First-principles data

SnGe₂Te₃ (#156), two-dimensional (2D) nanosheet, 1 layer / rVV10 (remark: doubtful) / workfunction: 3.89 eV
(110) Zr₄AuIn₃ surface (#123), 4.4 Å film / HSE06 / workfunction: 3.99 eV